r²SCAN predicts that Mg3Ag5 (space group P4/mmm, #123) has a ⟨V_Bader⟩(Mg) of 6.2 Å3 and a ⟨V_Bader⟩(Ag) of 24.7 Å3.